Task: estimate the r2SCANh result for GeSiO4 [P-42_1m].
Answer: computed direct gap E_g,dir 4.370 eV